antiperovskite Ca3NSb, on the lattice of Ca3NBi
functional: PBE
electron effective mass: 0.14 m_e

BaSnO2 (space group P4mm)
functional: LDA
electron effective mass: 0.42 m_e

barium titanium tin oxide (Ba3Ti2SnO9) (space group Amm2), +0.8% uniaxial strain along [001]
functional: PBE
electron effective mass: 2.58 m_e

indium gallium oxide (InGa3O6) (space group R3), +2% biaxial strain in the (0001) plane
functional: LDA
electron effective mass: 0.20 m_e